Calculated properties

According to RPBE on r²SCAN geometries, vacancy-assisted Ga migration in Ni$_{2}$Al$_{3}$ [P$\bar{3}$m1] (on the Ni sublattice, in a pair with one Ni vacancy) (remark: not checked against measurements; the whole cell distorts, so it may depend on the cell's size; an upper bound; activation energies built on it missed their lab check) has a migration barrier (within the (001) plane) of 2.55 eV, a upper bound on the migration barrier (in all three dimensions) of 2.73 eV and a top of the highest hop in which the guest moves (above the lowest guest-vacancy pair) of 1.34 eV.

According to r²SCAN, an O atom (bonded to 4 In; 3.47 Å from the defect) at interstitial H (charge -1; as H on metal; nearest metals In at 1.7 Å, Zn at 2.2 Å, Ga at 3.0 Å, In at 3.1 Å and In at 3.5 Å) in amorphous oxide with a metal composition of In:Ga:Zn = 10:1:1 (remark: such values missed their lab check; a learned potential made the glass; usually not the lowest form at this charge; includes a lasting rearrangement of the glass) has a quadrupole coupling C_Q of ¹⁷O of 2.33 MHz and a field-gradient asymmetry η of 0.78.